Computed values

r2SCAN-D4//rev-vdW-DF2 predicts that the sublimation 1/2 Ga2(hmds)2(C7H17N2)2H2(s) → GaC13H36N3Si2(g) (C7H17N2 has SMILES CN(C)CC(C)(C)C[NH-]) (molecular crystal, space group P21/c, 2 formula units per primitive cell) (remark: the same calculation in rev-vdW-DF2 missed its lab check on differences between like compounds) has a static-lattice sublimation energy of 148.2 kJ/mol and a sublimation enthalpy at 298 K, estimated as the static lattice energy magnitude minus 2RT of 143.3 kJ/mol.